Computed values

CuSn [P4/mmm] by PBE -> density of states within about 0.2 eV of the Fermi level 0.385 states/eV per atom
Nb2AlC MAX phase, pressure: 3 GPa by revPBE+SOC -> density of states within about 0.2 eV of the Fermi level 0.401 states/eV per atom
PdNiSi2 [P21/m] by PBEsol -> volume 13 Å³ per atom
MgCdZn2O4 [Amm2], +2% uniaxial strain along [100] by PBEsol -> energy relative to the unstrained cell 1.489 meV/atom, uniaxial stress, positive in tension 1.894 GPa